First-principles data

According to derived from HSE06, and from the study of self-trapping (r²SCAN, with the carrier's self-interaction removed), with any spin-orbit correction, TiNbSbO₆ (space group P1̄) has a calculated Eg (incl. any SOC shift) − small electron polaron level depth of 2.72 eV.
At the derived from HSE06, and from the study of self-trapping (r²SCAN, with the carrier's self-interaction removed), with any spin-orbit correction level, Li6TeO6 (space group R-3) shows a calculated Eg (incl. any SOC shift) − small electron polaron level depth of 3.15 eV.
At the derived from HSE06, and from the study of self-trapping (r²SCAN, with the carrier's self-interaction removed), with any spin-orbit correction level, ordered PbZr₀.₄Ti₀.₆O₃ (space group Pmm2) shows a calculated Eg (incl. any SOC shift) − small electron polaron level depth of 2.35 eV.
According to derived from HSE06, and from the study of self-trapping (r²SCAN, with the carrier's self-interaction removed), with any spin-orbit correction, strontium tellurate (space group Pbcn) has a calculated Eg (incl. any SOC shift) − small electron polaron level depth of 2.06 eV.
According to derived from HSE06, and from the study of self-trapping (r²SCAN, with the carrier's self-interaction removed), with any spin-orbit correction, Ba3SrNb2O9 (space group P63/m) has a calculated Eg (incl. any SOC shift) − small electron polaron level depth of 3.25 eV.
At the derived from HSE06, and from the study of self-trapping (r²SCAN, with the carrier's self-interaction removed), with any spin-orbit correction level, ordered Mg₀.₅Cd₀.₅TiO₃ (space group R3) shows a calculated Eg (incl. any SOC shift) − small electron polaron level depth of 3.55 eV.